Calculated properties

garnet-type Ca3Ge3V2O12 was studied in r2SCAN (remark: the magnetic order is undecided), where its net moment equals 0.1 μB/atom.

Within HSE06, double perovskite LiLa2MoO6 is found to have a net moment of 0.1 μB/atom.

Within r2SCAN, BaTi3Ga5 (P6/mmm, #191) is found to have a net moment of 0.4 μB/atom.

TaCo2As3 (Cmcm) was studied in r2SCAN+rVV10, where its net moment equals 0.3 μB/atom.